Simulation summary

Q: What does optB88-vdW give for Cu6Ag2Ge [Imm2, #44]?
A: The density of electronic states g(E) within roughly 0.4 eV on either side of the Fermi level is 0.288 states/eV per atom.

Q: What does WC give for Y2ZrTaAs2 [Immm, #71]?
A: The density of electronic states g(E) within roughly 0.4 eV on either side of the Fermi level is 0.770 states/eV per atom.

Task: estimate the DFT-r2SCAN result for Pt2PdGa [Fmmm, #69].
Answer: density of electronic states g(E) within roughly 0.4 eV on either side of the Fermi level 0.577 states/eV per atom

Task: estimate the MS-PBEl result for MoV2 [I4_1/amd, #141].
Answer: density of electronic states g(E) within roughly 0.4 eV on either side of the Fermi level 0.795 states/eV per atom

Q: What does DFT (LDA) give for Zr6NiInGa [P-6, #174]?
A: The density of electronic states g(E) within roughly 0.4 eV on either side of the Fermi level is 1.166 states/eV per atom.

Task: estimate the DFT-PBEsol result for Ca3In6BiSb2 [C2/m, #12].
Answer: density of electronic states g(E) within roughly 0.4 eV on either side of the Fermi level 0.415 states/eV per atom

Q: What does DFT-r2SCAN give for ScSe (scandium monoselenide) [P6_3/mmc, #194]?
A: The density of electronic states g(E) within roughly 0.4 eV on either side of the Fermi level is 0.659 states/eV per atom and the frequency of the highest optical mode at Γ in the computed cell is 255.6 1/cm.

Q: What does HISS give for Si2GeP4 [Imma, #74]?
A: The density of electronic states g(E) within roughly 0.4 eV on either side of the Fermi level is 0.230 states/eV per atom, the frequency of the highest optical mode at Γ in the computed cell is 475.0 1/cm and the energy relative to the composition-weighted average of Ge3P4 and Si3P4 in their Fd-3m forms is 38.51 meV atom⁻¹.